r²SCAN run on NiAs-type vanadium monosulfide, at 2.5 GPa finished: density of electronic states g(E) within roughly 0.2 eV on either side of the Fermi level = 0.731 states/eV per atom, average Fermi velocity = 3.677 10⁵ m/s